First-principles data

PBE predicts that Ge3Si7 (space group R3m, rhombohedral) (+1.6% equibiaxial strain in (010)) has a harmonic mean of the directional hole effective masses of 0.138 m0, a total energy per atom referenced to zero strain of 5.951 meV atom⁻¹ and an average in-plane stress (σxx + σyy)/2 (tensile > 0) of 2.794 GPa.
PET-OMat-S (machine-learned potential) predicts that Hg2STe (space group P3m1, trigonal) (+1% equibiaxial strain in (0001)) has a volume per atom of 32.3 A^3/atom.
PBE0 gives B2 cesium hydride a calculated smallest direct gap of 4.325 eV. As measured, CsH (Fm-3m) has a band gap of 4.4 eV (at zero pressure).
TPSS predicts that CdTe2Zn (space group P3m1, trigonal) has a harmonic mean of the directional hole effective masses of 0.237 m0.